| compound | symmetry | case | functional | remark | result |
|---|---|---|---|---|---|
| a-Al2SiO5 | - | one Ar atom, one amorphous cell, at its Al4Si2O6 ring bottleneck, nearest atom 1.58 Å from the center in the gas-free matrix, minimum penetrant–matrix distance Ar–O 2.51 Å | transition-state theory on r2SCAN+rVV10 | not checked against measurements; a learned potential made the glass; bonds of the glass change; uncertain by an order of magnitude or more; a real film may be far more permeable | log10 of the permeability in mol/(m s Pa) (that cell's, dilute gas, 25 °C) -77.5; log10 of the permeability in mol/(m s Pa) (that cell's, dilute gas, 200 °C) -54.2; log10 of the permeability in mol/(m s Pa) (that cell's, dilute gas, 400 °C) -42.4; log10 of the permeability in mol/(m s Pa) (that cell's, dilute gas, 900 °C) -30.4 |
| amorphous In-Ga-Zn oxide (In:Ga:Zn = 5:1:6) | - | O atom (neighbours Ga at 1.91 Å (which has 3 O), Zn at 1.96 Å (4 O), Zn at 2.02 Å (4 O), Zn at 2.05 Å (4 O); 2.48 Å from the defect) at an O vacancy (charge 0; the missing O was bonded to 1 In, 1 Ga and 2 Zn; nearest metals Ga at 1.5 Å, In at 2.0 Å, Zn at 2.1 Å, Zn at 2.8 Å and Zn at 2.9 Å), 1 eV broadening, energy scale calibrated to ZnO's measured peak | LAK with a full core hole on r2SCAN geometries | not checked against measurements; a learned potential made the glass | peak cross-section of the O K-edge absorption (1st of 2 peaks) 1.09 Mb; peak cross-section of the O K-edge absorption (2nd of 2 peaks) 0.38 Mb |
| diamond-cubic Ge | - | substitutional indium dopant (InGe), charge state -1, free-carrier scattering neglected, defect concentration 1 × 10²⁰ cm⁻³ | PBEsol (partly with r2SCAN force constants) + T-matrix and Boltzmann transport | the same calculation in r2SCAN missed its lab check on dopants that give free carriers; the host's gap nearly or wholly closes in this functional | lattice thermal conductivity at 300 K (free paths limited by boundaries to 20 nm) 6.09 W/(m K); lattice thermal conductivity at 300 K (free paths limited by boundaries to 100 nm) 11.6 W/(m K); lattice thermal conductivity at 300 K (free paths limited by boundaries to 1000 nm) 20.2 W/(m K) |
| C–Au pair (neutral atoms, isolated) | - | lowest-lying state found, measured from the free-atom dissociation limit | scalar-relativistic ωB97M-V | not checked against measurements | interaction energy (0.5 Å apart) 747.5 eV; interaction energy (0.6 Å apart) 419.6 eV; interaction energy (0.7 Å apart) 237.3 eV; interaction energy (0.8 Å apart) 135.7 eV; interaction energy (0.9 Å apart) 78.60 eV; interaction energy (1 Å apart) 45.64 eV |
| w-GaN:Y with Y at 8.33% of cation sites | - | (0001) film, -2% epitaxial strain, one Ga44Y4N48 SQS supercell | DFT (PBEsol) | not checked against measurements | longitudinal sound speed along c at open circuit 7.60 km/s |
| Ce(NH3)(OH)(H2O)7³⁺ (aq) | - | capped square antiprismatic, singlet | B3LYP-D4/C-PCM with no outer waters | - | bond length from Ce to ammonia 2.548 Å; bond length from Ce to hydroxide 2.058 Å; shortest bond length from Ce to water 2.500 Å; longest bond length from Ce to water 2.586 Å |
| C49 TiSi2 | Cmcm | - | TASK | not checked against measurements | ballistic conductance per area (across the (111) plane) 0.375 ×10¹⁵ S/m²; ballistic conductance per area (mean over all planes) 0.328 ×10¹⁵ S/m² |
| reaction [MoO3(OH)]⁻(aq) ⇌ [MoO4]²⁻(aq) + H⁺(aq) | - | - | DLPNO-CCSD(T)/CBS//B3LYP-D4 plus ωB97M-V/SMD solvation with no outer waters and a literature proton hydration energy | the same calculation in ωB97M-V/SMD missed its lab check; the method's mean absolute error on like measurements is 4.4 log units | pKa at 25 °C 12.2 |
| tetragonal (P42/nmc) ZrO2 with Si on 9.38% of the cation sites | - | stress-free, one quasi-random Zr29Si3O64 cell | r2SCAN+rVV10 | - | effective coordination number of Si 4.0; mean bond length of Si 1.669 Å; effective coordination number of Zr 6.3; mean bond length of Zr 2.133 Å; effective coordination number of O 2.8; mean bond length of O 2.045 Å |
| O-transfer step from adsorbed CCHCO to the Ir(211) surface, CCHCO* → CCHC* + O* | - | - | optB88-vdW//rev-vdW-DF2 | not checked against measurements | reaction energy (each species adsorbed separately) -0.06 eV |
| gas-phase dissociative ionization e⁻ + Hf(NH2)2(NMe2) → Hf(NH2)(NMe2) + NH2⁺ + 2 e⁻ | - | - | B2GP-PLYP-D3(BJ)//ωB97X-D3(BJ) | not checked against measurements | thermochemical threshold energy at 0 K 15.35 eV |
| the gas-phase dissociative electron attachment e⁻ + Zr(OEt) → Zr + OEt⁻ | - | - | CCSD(T)//ωB97X-D3(BJ) | not checked against measurements; an atom's spin-orbit lowering may be too small | thermochemical threshold energy at 0 K 3.30 eV |
| dissociative electron attachment to gas-phase BH(OH)2 yielding B(OH)2⁻ + H | - | - | PBE0-D3(BJ)//ωB97X-D3(BJ) | not checked against measurements | thermochemical threshold energy at 0 K 3.99 eV |
| SiC | F-43m | O_C at the (111) extrinsic stacking fault, charge state 0 | PBEsol on r2SCAN geometries | not checked against measurements; a lower structure may be missing | segregation energy (on the site nearest the fault plane, negative if bound) 0.780 eV; segregation energy (on the lowest site near the fault, negative if bound) 0.368 eV |
| aqueous cleavage of the Si-O bond of SiF2-O in the ring SiF2O(SiH2O) (a cluster model of strained SiO2) by water | - | extra explicit H2O: 3, medium: pure water, mechanism: associative | r2SCAN-D4/SMD//B3LYP-D4 | this method missed its lab check | Gibbs energy of the reactant complex relative to the separated reactants (25 °C) 23.0 kJ/mol; Gibbs energy of the first intermediate relative to the separated reactants (adduct, 25 °C) -42.4 kJ/mol; Gibbs energy of the second intermediate relative to the separated reactants (adduct, 25 °C) -49.2 kJ/mol; Gibbs energy of the product complex relative to the separated reactants (25 °C) -119.3 kJ/mol |
| wurtzite GaN | P63mc | nitrogen-on-gallium antisite defect (NGa), charge 0, C3v symmetry, local vibrational mode: the 4th highest of 4 found about its light atoms, 2-fold degenerate, in a phonon gap | r2SCAN meta-GGA | its lab check passed, but had no case like this; the structure may be metastable in r2SCAN; further local modes may be missing; may depend on the cell's size and k-points | isotope shift of the harmonic wavenumber (¹⁵N in place of ¹⁴N at the defect's N) -3.4 cm-1 |
| an isolated pair of neutral Y and Te atoms | - | lowest electronic state found, spin-unrestricted | scalar-relativistic r2SCAN | - | net number of unpaired spins (1.4 Å apart) 3; net number of unpaired spins (1.6 Å apart) 3; net number of unpaired spins (1.8 Å apart) 1; net number of unpaired spins (2 Å apart) 1; net number of unpaired spins (2.2 Å apart) 1; net number of unpaired spins (2.4 Å apart) 1 |
| the gas-phase dissociative ionization e⁻ + BMe2(NCO) → BMe(NCO) + CH3⁺ + 2 e⁻ | - | - | ωB97M-V//ωB97X-D3(BJ) | not checked against measurements | thermochemical threshold energy at 0 K 14.18 eV |
| alpha-Al2O3 | - | iridium on the aluminum site (IrAl), overall spin moment 0 μB when the defect charge is 0, 1 μB when it is -1 | HSE06 hybrid DFT | the carrier changes its orbital on the way; from an extrapolated curve; such barriers missed their lab check, and real ones can be far lower | classical capture barrier from the configuration-coordinate curves (electron capture at charge 0) 0.00 eV |
| AlMe2Cl adsorbed on amorphous Ta2O5 with 4.7 OH per nm² | - | associative (non-dissociative) adsorption at 0.79 nm⁻² | ωB97M-V//r2SCAN+rVV10 | not checked against measurements; one small patch, and a learned potential made the glass; counts from the monomer, though the vapour can be largely dimers; the surface is metastable, as it has a lower form | adsorption energy (negative if bound) -2.16 eV |
| a-InGaZnO4 at a low density of 4.75 g/cm³ | - | O atom (bonded to 2 Ga and 1 Zn; 3.59 Å from the defect) at an O vacancy holding one H (charge +1; as H on metal; the missing O was bonded to 1 In, 1 Ga and 1 Zn; nearest metals Zn at 1.8 Å, Ga at 2.2 Å, In at 2.2 Å, Ga at 3.2 Å and Zn at 3.7 Å) | r2SCAN meta-GGA | such values missed their lab check; a learned potential made the glass | quadrupole coupling C_Q of ¹⁷O 4.11 MHz; field-gradient asymmetry η 0.26 |
| polar o-phase (Pca21) ZrO2 (001) film with 6 layers of metal ions and vacuum on both sides | - | polar axis along c, under +1.5% biaxial strain, 1 OH⁻ adsorbed on the positive surface and 1 H⁺ on the negative surface per 27 Å² cell | r2SCAN+rVV10 | not checked against measurements | surface energy (mean of both faces, relative to the equally strained crystal and free H2O at 0 K) 1.39 J/m²; energy relative to the bulk monoclinic (P21/c) phase without strain and free H2O at 0 K 453.7 meV per cation; energy of the equally strained crystal that it was cut from relative to the bulk monoclinic (P21/c) phase without strain 55.2 meV per cation |
| amorphous SiO2 with 4.1 OH per nm² | - | reaction O-H* + HfCp(OMe)3 → O-Hf(C5H5)(OMe)2* + MeOH (HfCp(OMe)3 = (cyclopentadienyl)trimethoxohafnium), 1.45 nm² cell, gas at 10 Pa | transition-state theory on rev-vdW-DF2//r2SCAN+rVV10 | this method missed its lab check on sticking probabilities; one patch of a glass that a learned potential made; the slab has a lower form | log10 of the net rate per site in s⁻¹, ignoring competing reactions (150 °C) 4.1; log10 of the net rate per site in s⁻¹, ignoring competing reactions (250 °C) 3.8; log10 of the net rate per site in s⁻¹, ignoring competing reactions (350 °C) 2.5; log10 of the net rate per site in s⁻¹, ignoring competing reactions (450 °C) 1.4 |
| reaction Si(CH3)2(N(CH3)2)* → Si(CH3)(N(CH3)2)* + CH3* on Mo(110) | - | - | RPBE//rev-vdW-DF2 | - | activation barrier from the adsorbed reactant 0.63 eV |